Calculated properties

[DFT-r2SCAN] near-interface hydrogen interstitial in a-Al2O3/bixbyite-In2O3(001), 2.6 Å into the bixbyite In2O3 from interface 2, bonded to 1 O at charge +1, bonded to 1 In at charge -1 (remark: one site in one model; one charge is only metastable; the same calculation in HSE06 missed its lab check): +1/0 transition level above the VBM of bixbyite In2O3 = 4.51 eV, +1/-1 transition level above the VBM of bixbyite In2O3 = 3.02 eV